DFT results

HSE06 hybrid DFT run on polar-face SiO2/4H-SiC structure with one C atom near the interface replaced by N, SiC side of interface 1 between Si-face 4H-SiC(0001) and SiO2, depth 1.5 Å, site with bonds to 4 Si (remark: one site in one model) finished: total spin magnetization in charge state -1 = 0.00 μ_B, nearest-neighbor distance of the N atom, to Si, charge state -1 = 1.741 angstrom, partial charge of the nitrogen atom from intrinsic atomic orbitals, charge state -1 = -1.07 e
HSE06 hybrid DFT run on interstitial-type H defect near the boundary of non-crystalline ZrO2 on non-crystalline Al2O3, depth of 0.3 Å in amorphous Al2O3 from interface 2, 1 O neighbor(s) in charge state +1, 2 Zr neighbor(s) in charge state -1 (remark: one site in one model; the H stays a proton, with its electrons on the stack's own atoms) finished: total spin magnetization in charge state 0 = 1 μ_B, nearest-neighbor distance of the H atom, to O, charge state 0 = 0.965 angstrom, partial charge of the hydrogen atom from intrinsic atomic orbitals, charge state 0 = 0.37 e, largest Hirshfeld atomic magnetic moment, on Zr, in charge state 0 = 0.38 μ_B